r2SCAN+rVV10 run on hydroxylated (0001) surface of α-Al2O3 with a bridging OH density of 15.3 nm⁻², surface O atom (bonded to H and 2 Al, and to Ga of the adsorbate; donating 2 H bonds to O; 0.1 Å above the adsorbate-free surface's top heavy atom) beside intact adsorbed GaEt3, adsorption density 0.73 nm⁻² finished: internuclear distance of the oxygen-hydrogen bond = 0.98 Å, O-Al bond length (min) = 1.88 Å, longest O-Al bond distance = 2.09 Å, r(O_surf–Ga_ads) = 2.13 Å, shortest H···O distance as hydrogen-bond donor = 2.06 Å
r2SCAN+rVV10 run on α-cristobalite SiO2(101) with 4.9 single silanols per nm², surface O atom (bonded to H and Si, and to Al of the adsorbate; donating an H bond to Cl; 0.2 Å above the adsorbate-free surface's top heavy atom; one of 2 alike) beside reacted Al2Cl6 (split into 2 × AlCl3 (on O)), coverage 0.61 per nm² (remark: other products may be lower) finished: internuclear distance of the oxygen-hydrogen bond = 1.00 Å, internuclear distance of the oxygen-silicon bond = 1.68 Å, r(O_surf–Al_ads) = 1.90 Å, H-bond distance between its own H and the accepting Cl atom = 2.04 Å